Compound, Space group, Case, Theory, Remark, Result
WSb, No. 194, in the unit cell of CrSb, PBE, doubtful, ⟨vF⟩ 2.986 10⁵ m/s
L21 Ru2HfSn, -, -, PBEsol, -, ν_VRH 0.275; longitudinal wave speed cL in a polycrystal 5.429 km/s; transverse wave speed cT in a polycrystalline solid 3.026 km/s; Debye temperature ΘD from the average sound velocity 397.1 K
BaPbZr2O6, Pmm2, -2% biaxial strain in the (001) plane, MACE-MPA-0 (machine-learned potential), -, cell volume per atom 15.1 A^3/atom
Sc3V3Tl2C2, No. 115, "(110) biaxial strain, ε = +0.5%", PBE, -, out-of-plane strain normal to (110) -0.315 %
TaPtTe4, P2/m, -, PBE, -, electronic DOS in a window of about ±0.2 eV centered on the Fermi energy 0.603 states/eV per atom
Sc2AlGaSiO8, No. 8, "(010) in-plane biaxial strain of +2%, no out-of-plane cell relaxation", PBEsol, doubtful, direction-averaged hole mass mh (harmonic mean) 2.252 m_0
TiPtSi2, Pmma, -, PET-OMat-S (machine-learned potential), doubtful: it relaxed to a cell whose proportions differ from the given one's by over 8%, polycrystalline shear modulus in the Voigt-Reuss-Hill approximation 19.66 GPa; VRH Young's modulus 56.56 GPa; ν_VRH 0.438; longitudinal wave speed cL in a polycrystal 4.542 km/s; transverse wave speed cT in a polycrystalline solid 1.506 km/s; Debye temperature ΘD from the average sound velocity 210.1 K
Fe6CoPdNi2, No. 99, "under uniaxial strain of +3% in the [100] direction, other dimensions fixed", PBEsol, doubtful, strain energy 7.609 meV atom⁻¹